{"compound": "ordered ZrIn0.5Al0.5", "space_group": "#123", "system": "-0.5% biaxial strain in the (100) plane", "method": "DFT-HSE06", "average DOS within approximately ±0.2 eV of the Fermi level [states/eV per atom]": 0.507, "average Fermi velocity [10⁵ m/s]": 5.169, "energy relative to the unstrained structure [meV/atom]": 0.779, "average in-plane stress (tensile positive) [GPa]": -1.070}
{"compound": "MgNb2B6", "space_group": "P6/mmm", "method": "DFT-r2SCAN", "E_form [eV/atom]": -0.63}
{"compound": "LiBaInSb2", "space_group": "#119", "method": "MACE-MPA-0 (machine-learned potential)", "C44 [GPa]": 8.08, "Poisson's ratio (Voigt–Reuss–Hill average)": 0.327, "isotropic aggregate VP [km s⁻¹]": 2.782, "vt (polycrystal) [km s⁻¹]": 1.410, "Debye temperature ΘD from the average sound velocity [K]": 149.7}
{"compound": "Cd2ScIn3O8", "space_group": "R-3m", "method": "MACE-MPA-0+D3(BJ) (machine-learned potential)", "E_form [eV/atom]": -1.99}